PET-OMAD-S (machine-learned potential) run on ZrCd2 in I41/amd, -1.5% biaxial strain in the (001) plane finished: mean atomic volume = 20 Å³ per atom
r2SCAN meta-GGA run on Li2SiWO6 in R3 finished: bulk modulus B = 110 GPa
MACE-MPA-0 (machine-learned potential) run on Mg2Cd3S3Se2 in Imm2, +0.5% [001] uniaxial strain finished: mean atomic volume = 27 Å³ per atom
DFT-LDA run on sodium silver iodide NaAgI6 in P-1, (001) in-plane biaxial strain of -0.75% finished: computed smallest valence-to-conduction band gap at the same k-point = 0.413 eV
PET-OMat-S (machine-learned potential) run on Y3Hg4Al2 in C2/m finished: formation energy = -0.5 eV atom⁻¹
DFT-LDA run on Ta2Sn3S10 in P-3m1, on the lattice of Ta2Sn3Se10 finished: computed VBM–CBM gap = 0.0 eV
r2SCAN meta-GGA run on Cs2RbKCd4P4 in C2/m finished: smallest first-neighbour distance of cadmium = 2.545 Å, first-shell Cd bond distance (max.) = 2.561 Å
GGA-PBEsol run on In5AlP3Sb3 in P3m1 finished: formation energy = -0.1 eV atom⁻¹